Simulation summary

Rb3KCr2Cl9 (P-3m1) was studied in r²SCAN+U+rVV10, where its spontaneous magnetization equals 0.20 T.
Within r²SCAN+rVV10, K2UPuS6 (P21/c, #14) is found to have a spontaneous magnetization of 0.18 T.
NpTe2 (P4/nmm, #129) was studied in r²SCAN+rVV10, where its spontaneous magnetization equals 0.52 T and its spin polarisation P(EF) equals 25 %.
Within r2SCAN meta-GGA, CsNpWO6 (Imma, #74) is found to have a spontaneous magnetization of 0.15 T.
CrO(PO4) (P-1, #2) was studied in r²SCAN+U+rVV10, where its spontaneous magnetization equals 0.14 T.
C12H16Br2MnN8 (C2/c, #15) was studied in r²SCAN+rVV10, where its spontaneous magnetization equals 0.14 T.
Pu2Cl5 (C2/c, #15) was studied in r²SCAN+rVV10, where its spontaneous magnetization equals 0.73 T.
GdBiI6 (C2, #5) was studied in r²SCAN+rVV10, where its spontaneous magnetization equals 0.24 T.